Simulation summary

[r²SCAN] ordered In0.25Ga0.25Al0.5P0.75Sb0.25 (Cm, #8): mean electron effective mass = 0.27 electron masses
[PBEsol] ZnHfO3 (R-3): mean electron effective mass = 0.39 electron masses